| formula | space group | observed | method | result |
|---|---|---|---|---|
| Al$_5$Mn$_8$Nb$_3$ | I4/mmm, tetragonal | - | DFT-r2SCAN | ρ$_{calc}$ 5.96 g/cm^3; energy relative to competing phases 3 meV per atom; cohesive energy 4.20 eV per atom; DOS(E$_F$) 0.50 per eV per atom |
| antimony sulfide | Cm, monoclinic | Sb2S3 (orthorhombic): band gap 1.7 eV (0 K, approximate) | DFT-HSE06 | calculated energy gap 1.2 eV |
| UScF$_8$ | P$\bar{4}$, tetragonal | - | r2SCAN+U | atomic volume 12 A^3/atom |
| NaYCl4 | P2/c | - | r2SCANh | formation energy per atom -2.5 eV per atom |